Calculations on GaSrSbSe$_{4}$ (No. 40) with r2SCAN+rVV10 yield a magnetization M of 0.0 Bohr magnetons per atom.